First-principles data

Crystal; System; Theory; Remark; Segregation energy from a substitutional site in bulk NiAl (negative if bound) [eV]
substitutional Zn at the Ni site of the Σ5 (310)[001] symmetric tilt grain boundary in CsCl-type NiAl; on a Ni site at a distance of 2.0 Å from the grain boundary plane, 1 solute atom per 0.78 nm² of boundary; DFT (r2SCAN); not checked against measurements; -0.22